Simulation summary

Compound & Symmetry & System & Method & Remark & Specific surface energy [J/m2] \\
\hline
V7W2Mo2 (100) & C2/m, monoclinic & 5.4 Å film & HSE03 & doubtful: it includes the strain energy of another functional's geometry & 3.32 \\
Cu5Al4 & I4/mmm & (110) surface, 11.1 Å film & r2SCAN+rVV10 & - & 1.73 \\
Ba2Mg6In & C2/m & (100) surface, 10.6 Å film & r2SCAN & - & 0.50 \\
Fe3Al4 & I4/mmm & (100) surface, 4.5 Å film & MEAM (force field) & - & 1.70 \\
Y2IrNi (010) & P2_1/m, monoclinic & 4.1 Å film & vdW-DF & doubtful: it includes the strain energy of another functional's geometry & 1.55 \\
KTl2Br3 (010) & Immm, orthorhombic & 16.4 Å film & LDA & doubtful: it includes the strain energy of another functional's geometry & 0.15 \\
Hf3Zr2Mn & Cmmm & (100) surface, 7.3 Å film & r2SCAN & - & 1.91 \\
NiRhF6 & P312 & (11-20) surface, 9.5 Å film & PBEsol & - & 0.97 \\